Within r2SCAN+rVV10, rhombohedral ordered Ge1.5Si0.5Te3 (space group R-3) is found to have a net moment of 0.00 μB per atom. monoclinic ordered Hg0.5Cd0.5As2 (space group Pc) was studied in r2SCAN+rVV10, where its net moment equals 0.00 μB per atom. TlCuZn2As2S6 (space group I-42m) was studied in DFT-r2SCAN, where its net moment equals 0.00 μB per atom. orthorhombic SrFeCuAs2 (space group Cccm) was studied in DFT-r2SCAN, where its net moment equals 0.00 μB per atom. Within r2SCAN+rVV10, orthorhombic CdBi2 (space group Pnnm) is found to have a net moment of 0.00 μB per atom. Within DFT-r2SCAN, cubic PaOs3B (space group Pm-3m) is found to have a net moment of 0.00 μB per atom. MgHBr (space group R-3m) was studied in r2SCAN+rVV10, where its net moment equals 0.00 μB per atom. Within r2SCAN0, triclinic Rb3Ba2W2O8(AsO4) (space group P1) is found to have a net moment of 0.00 μB per atom.